Computed values

| Formula | Space group | Theory | Remark | Mean atomic volume [Å³ per atom] |
|---|---|---|---|---|
| Hf3Nb5C8 | Amm2 | r2SCAN | - | 11.7 |
| Ga4AlAs2PSb2 | Cm | LDA | - | 24.0 |
| AlInGa2O6 | Cm | PBEsol | - | 11.0 |
| MnCoSn2O6 | R3 | rigid-ion Morse (force field) | not the ground state | 11.5 |
| LiAlSiGeO6 | C2 | SevenNet-0 (machine-learned potential) | - | 10.5 |
| GeCSi10 | Cm | GFN1-xTB (tight binding) | - | 20.3 |
| ordered AlP0.25Sb0.75 | Pmm2 | PET-OMAD-S+D3(BJ) (machine-learned potential) | - | 25.8 |
| Hf3VO8 | Cm | r2SCAN | - | 13.7 |